Task: estimate the harmonic transition-state theory on rev-vdW-DF2 result for the dissociation of adsorbed (CH3)3CNH2 into adsorbed CH3C(CH2)(CH3)NH2 and H on CH2CHCH2-precovered Rh(111) (3.0 CH2CHCH2 per nm²) (simulation cell of 1.01 nm² in the surface plane) (remark: this method missed its lab check on clean surfaces' barriers; the layer rearranges into a higher form than its reference, and a lower one may exist; may be too fast, as any rise to the separated fragments isn't counted).
Answer: log10(kf/s⁻¹) at 200 °C 5.0, log10(kf/s⁻¹) at 300 °C 6.3 and log10(kf/s⁻¹) at 400 °C 7.2

Task: estimate the harmonic transition-state theory on r2SCAN+rVV10//rev-vdW-DF2 result for the elementary step chd* → cyclo[CH2CHCHCHCHCH]* + H* on Ir(111) with coadsorbed CH2CHCH2 at 2.9 per nm² (1.03 nm² cell, chd: 1,3-cyclohexadiene) (remark: the same calculation in rev-vdW-DF2 missed its lab check on clean surfaces' barriers; the layer rearranges into a higher form than its reference, and a lower one may exist; may be too fast, as any rise to the separated fragments isn't counted).
Answer: log10(kf/s⁻¹) at 200 °C 8.3, log10(kf/s⁻¹) at 300 °C 9.1 and log10(kf/s⁻¹) at 400 °C 9.7

Task: estimate the harmonic transition-state theory on r2SCAN+rVV10//rev-vdW-DF2 result for the reaction C6H6* → cyclo[CCHCHCHCHCH]* + H* on Ru/Si-terminated CsCl-type RuSi(110) precovered with 14.4 Si per nm² (simulation cell of 0.97 nm² in the surface plane) (remark: the same calculation in rev-vdW-DF2 missed its lab check on clean surfaces' barriers).
Answer: log10(kf/s⁻¹) at 200 °C -0.8, log10(kf/s⁻¹) at 300 °C 1.5, log10(kf/s⁻¹) at 400 °C 3.1 and log₁₀ of the surface reaction probability per collision from the gas phase at 300 °C -9.4

Task: estimate the harmonic transition-state theory on r2SCAN+rVV10//rev-vdW-DF2 result for the reaction Al(N(CH3)2)2(EtCp)* → Al(N(CH3)2)2* + (EtCp)* on Al-terminated Ni2Al3(10-11) (remark: the same calculation in rev-vdW-DF2 missed its lab check on barriers; an adsorbate's ring lies on the surface, and has nearly left its metal).
Answer: log10(kf/s⁻¹) at 200 °C 8.8, log10(kf/s⁻¹) at 300 °C 9.6 and log10(kf/s⁻¹) at 400 °C 10.1

Q: What does harmonic transition-state theory on r2SCAN+rVV10//rev-vdW-DF2 give for Mo((CH3)3CN)2(N(CH3)2)2* dissociating to Mo(CH3C(CH2)(CH3)N)((CH3)3CN)(N(CH3)2)2* + H* on Mo(110) with θ(B) = 24.0 nm⁻² (simulation cell of 1.75 nm² in the surface plane) (remark: the same calculation in rev-vdW-DF2 missed its lab check on clean surfaces' barriers; the barrier may be far too high, as the path may not begin at the reactant's lowest pose; the search may have missed a lower arrangement of the layer; may be too fast, as any rise to the separated fragments isn't counted)?
A: The log10(kf/s⁻¹) at 200 °C is -7.8, the log10(kf/s⁻¹) at 300 °C is -4.5 and the log10(kf/s⁻¹) at 400 °C is -2.2.

Q: What does harmonic transition-state theory on optB88-vdW//rev-vdW-DF2 give for the reaction Cu(P(CH3)3)(Cp)* + H* → Cu(P(CH3)3)* + CpH* on Al-terminated θ-CuAl2(001) precovered with 16.4 H per nm² (1.83 nm² cell) (remark: the same calculation in rev-vdW-DF2 missed its lab check on clean surfaces' barriers; the surface itself rearranges; the layer rearranges into a higher form than its reference, and a lower one may exist; the barrier may be too high, as the path starts above the reactants' lowest state; may include a further rebuilding of the surface; DFT didn't follow the whole path; may be too fast, as any rise to the separated fragments isn't counted)?
A: The log10 of the forward rate constant in s⁻¹ at 200 °C, per site at unit coverages is 5.8, the log10 of the forward rate constant in s⁻¹ at 300 °C, per site at unit coverages is 7.3 and the log10 of the forward rate constant in s⁻¹ at 400 °C, per site at unit coverages is 8.3.

Task: estimate the harmonic transition-state theory on rev-vdW-DF2 result for the reaction Al(CH3CH(CH2)CH3)2(acac)* → Al(CH3CH(CH2)CH3)(acac)* + CH3CH(CH2)CH3* on Al/Cu-terminated η2-CuAl(001) (axes b < c < a) (acac: acetylacetonate) (remark: this method missed its lab check on barriers).
Answer: log10(kf/s⁻¹) at 200 °C 8.2, log10(kf/s⁻¹) at 300 °C 9.0, log10(kf/s⁻¹) at 400 °C 9.5, log10(k_rev/s⁻¹) at 300 °C, per site at unit coverages 2.8 and log₁₀ of the surface reaction probability per collision from the gas phase at 300 °C 0.0

Task: estimate the harmonic transition-state theory on rev-vdW-DF2 result for the elementary step Ni(CH2CHCH)* → Ni* + CH2CHCH* on the Al-terminated NiAl(100) slab (remark: this method missed its lab check on barriers).
Answer: log10(kf/s⁻¹) at 200 °C 8.5, log10(kf/s⁻¹) at 300 °C 9.3, log10(kf/s⁻¹) at 400 °C 9.9 and log10(k_rev/s⁻¹) at 300 °C, per site at unit coverages 9.1

Task: estimate the harmonic transition-state theory on r2SCAN+rVV10//rev-vdW-DF2 result for the reaction SiI* + H* → HI* + Si* on Mo/Si-terminated tetragonal MoSi2(110) (remark: the same calculation in rev-vdW-DF2 missed its lab check on barriers; no saddle was found on the path).
Answer: log10 of the forward rate constant in s⁻¹ at 200 °C, per site at unit coverages -3.7, log10 of the forward rate constant in s⁻¹ at 300 °C, per site at unit coverages -0.6, log10 of the forward rate constant in s⁻¹ at 400 °C, per site at unit coverages 1.6 and log10(k_rev/s⁻¹) at 300 °C, per site at unit coverages 6.6

Task: estimate the harmonic transition-state theory on rev-vdW-DF2 result for the reaction ZrF4* → ZrF3* + F* on Al-terminated D023-ZrAl3(110) (remark: this method missed its lab check on barriers).
Answer: log10(kf/s⁻¹) at 200 °C 2.7, log10(kf/s⁻¹) at 300 °C 4.7, log10(kf/s⁻¹) at 400 °C 6.0, log10(k_rev/s⁻¹) at 300 °C, per site at unit coverages 10.2 and log₁₀ of the surface reaction probability per collision from the gas phase at 300 °C 0.0

Q: What does harmonic transition-state theory on RPBE//rev-vdW-DF2 give for the elementary step Ti(CH3)2(ads) + H(ads) → Ti(CH3)(ads) + CH4(ads) on C54-TiSi2(131) (Si/Ti termination, axes a < b < c) (remark: the saddle is only one stage's, and another may be higher; DFT didn't follow the whole path)?
A: The log10 of the forward rate constant in s⁻¹ at 200 °C, per site at unit coverages is -1.2, the log10 of the forward rate constant in s⁻¹ at 300 °C, per site at unit coverages is 1.4, the log10 of the forward rate constant in s⁻¹ at 400 °C, per site at unit coverages is 3.2 and the log10(k_rev/s⁻¹) at 300 °C, per site at unit coverages is 4.7.

Q: What does harmonic transition-state theory on rev-vdW-DF2 give for the reaction RuO(cymene)* → Ru(cymene)* + O* on Ru(10-11) (cymene: p-cymene) (remark: this method missed its lab check on barriers; an adsorbate's ring lies on the surface, and has nearly left its metal)?
A: The log10(kf/s⁻¹) at 200 °C is 9.2, the log10(kf/s⁻¹) at 300 °C is 9.9 and the log10(kf/s⁻¹) at 400 °C is 10.4.

Task: estimate the harmonic transition-state theory on rev-vdW-DF2 result for the reaction Ti(N(CH3)2)2Cl2* → Ti(CH3NCH2)(N(CH3)2)Cl2* + H* on Al-terminated γ-TiAl(110) precovered with 17.5 Al per nm² (simulation cell of 1.37 nm² in the surface plane) (remark: this method missed its lab check on clean surfaces' barriers; the barrier may be too high, as the path starts above the reactants' lowest state; the barrier may be too low, as DFT didn't follow the whole path; may be too fast, as any rise to the separated fragments isn't counted).
Answer: log10(kf/s⁻¹) at 200 °C 6.1, log10(kf/s⁻¹) at 300 °C 7.3, log10(kf/s⁻¹) at 400 °C 8.2 and log₁₀ of the surface reaction probability per collision from the gas phase at 300 °C -1.0

Task: estimate the harmonic transition-state theory on optB88-vdW//rev-vdW-DF2 result for the SiHCl2–Cl bond-breaking step SiHCl3* → SiHCl2* + Cl* on Si-terminated NbSi2(10-12) with 7.8 CH3 nm⁻² preadsorbed (simulation cell of 1.53 nm² in the surface plane) (remark: the same calculation in rev-vdW-DF2 missed its lab check on clean surfaces' barriers; the surface itself rearranges; the barrier may be too high, as the path starts above the reactants' lowest state; the layer rearranges into a higher form than its reference, and a lower one may exist; may include a further rebuilding of the surface; the barrier may be too low, as DFT didn't follow the whole path).
Answer: log10(kf/s⁻¹) at 200 °C -14.5, log10(kf/s⁻¹) at 300 °C -9.7, log10(kf/s⁻¹) at 400 °C -6.4 and log10(k_rev/s⁻¹) at 300 °C, per site at unit coverages -10.5

Q: What does harmonic transition-state theory on r2SCAN+rVV10//rev-vdW-DF2 give for the migration of the cyclic ligand from Ru(cyclo[CH2CHCHCHCHCH])* onto the Al/Ru-terminated RuAl(110) surface, leaving a bare Ru adatom (remark: the same calculation in rev-vdW-DF2 missed its lab check on barriers; an adsorbate's ring lies on the surface, and has nearly left its metal; DFT didn't follow the whole path; the slab's lower magnetic state isn't used; further bonds break past the saddle)?
A: The log10(kf/s⁻¹) at 200 °C is 0.4, the log10(kf/s⁻¹) at 300 °C is 2.7 and the log10(kf/s⁻¹) at 400 °C is 4.3.

Task: estimate the harmonic transition-state theory on RPBE//rev-vdW-DF2 result for the reaction Ni(CH2CHCH2)(Cp)* → Ni(Cp)* + CH2CHCH2* on Ni-terminated δ-Ni2Si(100) (axes b < a < c) precovered with 4.8 I per nm² (simulation cell of 1.05 nm² in the surface plane) (remark: a lower path may have been missed; DFT didn't follow the whole path; may be too fast, as any rise to the separated fragments isn't counted; the reactant is unbound in this method, so this means little).
Answer: log10(kf/s⁻¹) at 200 °C -3.5, log10(kf/s⁻¹) at 300 °C -0.8 and log10(kf/s⁻¹) at 400 °C 1.1

Q: What does harmonic transition-state theory on RPBE//rev-vdW-DF2 give for the reaction HfNI* + H* → HfN* + HI* on Hf/N-terminated HfN(100) (remark: freeing the products takes more than this barrier; the path's real top is probably higher; only an estimate, as no saddle converged; a reactant or product has no intact minimum)?
A: The log10 of the forward rate constant in s⁻¹ at 200 °C, per site at unit coverages is -16.5, the log10 of the forward rate constant in s⁻¹ at 300 °C, per site at unit coverages is -11.5 and the log10 of the forward rate constant in s⁻¹ at 400 °C, per site at unit coverages is -8.0.

Task: estimate the harmonic transition-state theory on RPBE//rev-vdW-DF2 result for the transfer of one chlorine atom from ScCl3* to the surface, leaving ScCl2*, on Al3Sc(111) (Al/Sc-terminated, 3.4 preadsorbed CH3CH(CH2)CH3/nm²) (simulation cell of 1.16 nm² in the surface plane) (remark: the layer rearranges into a higher form than its reference, and a lower one may exist; the saddle has no imaginary mode on a rigid slab; may be too fast, as any rise to the separated fragments isn't counted; the reactant is unbound in this method, so this means little).
Answer: log10(kf/s⁻¹) at 200 °C 10.6, log10(kf/s⁻¹) at 300 °C 11.0 and log10(kf/s⁻¹) at 400 °C 11.2

Q: What does harmonic transition-state theory on RPBE//rev-vdW-DF2 give for SiH3N(CH3)2(ads) → N(CH3)2(ads) + SiH3(ads) on TaSi2(10-12) (Si termination, Ta precoverage 17.7 nm⁻²) (simulation cell of 1.53 nm² in the surface plane) (remark: an adsorbed state may be short-lived; it may split as it lands; the layer has a lower arrangement that the search missed; may be too fast, as any rise to the separated fragments isn't counted; further bonds break past the saddle)?
A: The log10(kf/s⁻¹) at 200 °C is 10.9, the log10(kf/s⁻¹) at 300 °C is 11.4 and the log10(kf/s⁻¹) at 400 °C is 11.7.

Task: estimate the harmonic transition-state theory on r2SCAN+rVV10//rev-vdW-DF2 result for the SiH2Cl–Cl bond-breaking step SiH2Cl2* → SiH2Cl* + Cl* on Si-terminated CoSi2(111) with 1.8 PF3 nm⁻² preadsorbed (simulation cell of 1.12 nm² in the surface plane) (remark: the same calculation in rev-vdW-DF2 missed its lab check on clean surfaces' barriers).
Answer: log10(kf/s⁻¹) at 200 °C 4.0, log10(kf/s⁻¹) at 300 °C 5.4, log10(kf/s⁻¹) at 400 °C 6.3, log10(k_rev/s⁻¹) at 300 °C, per site at unit coverages -0.6 and log10 of the probability of reaction per impinging gas molecule at 300 °C, provided the layer does not block it -6.9

Q: What does harmonic transition-state theory on RPBE//rev-vdW-DF2 give for the reaction IrCl(CO)3* → IrCl(CO)2* + CO* on Al/Ir-terminated IrAl(110) precovered with 7.8 H per nm² (1.02 nm² cell) (remark: a bond is so stretched that an adsorbate may be little more than its pieces; an adsorbed state may be short-lived; the layer rearranges into a higher form than its reference, and a lower one may exist; may be too fast, as any rise to the separated fragments isn't counted; further bonds break past the saddle)?
A: The log10(kf/s⁻¹) at 200 °C is 7.2, the log10(kf/s⁻¹) at 300 °C is 8.1 and the log10(kf/s⁻¹) at 400 °C is 8.7.

Q: What does harmonic transition-state theory on RPBE//rev-vdW-DF2 give for the reaction Ti(CH3)2(Cp)* → Ti(CH3)(Cp)* + CH3* on Si-terminated TiSi(210) (axes b < c < a)?
A: The log10(kf/s⁻¹) at 200 °C is 6.7, the log10(kf/s⁻¹) at 300 °C is 7.8, the log10(kf/s⁻¹) at 400 °C is 8.6 and the log10(k_rev/s⁻¹) at 300 °C, per site at unit coverages is 5.5.

Task: estimate the harmonic transition-state theory on r2SCAN+rVV10//rev-vdW-DF2 result for the reaction Co(CH2CHCH2)(CO)3* → Co(CH2CHCH2)(CO)2* + CO* on Co/Si-terminated CoSi(100) precovered with 6.4 Cl per nm² (1.56 nm² cell) (remark: the same calculation in rev-vdW-DF2 missed its lab check on clean surfaces' barriers; the surface itself rearranges; the energy of spin polarization is rev-vdW-DF2's; the layer rearranges into a higher form than its reference, and a lower one may exist; the barrier may be too high, as the path starts above the reactants' lowest state; the saddle has no imaginary mode on a rigid slab; the slab's lower magnetic state isn't used; may be too fast, as any rise to the separated fragments isn't counted).
Answer: log10(kf/s⁻¹) at 200 °C 1.5, log10(kf/s⁻¹) at 300 °C 3.6 and log10(kf/s⁻¹) at 400 °C 5.0

Q: What does harmonic transition-state theory on optB88-vdW//rev-vdW-DF2 give for the reaction SiH2I2* → SiHI2* + H* on Si-terminated IrSi(011) (axes b < a < c) precovered with 2.5 CH2CHCH2 per nm² (simulation cell of 1.57 nm² in the surface plane) (remark: the same calculation in rev-vdW-DF2 missed its lab check on clean surfaces' barriers; it may split as it lands)?
A: The log10(kf/s⁻¹) at 200 °C is 9.3, the log10(kf/s⁻¹) at 300 °C is 9.8 and the log10(kf/s⁻¹) at 400 °C is 10.1.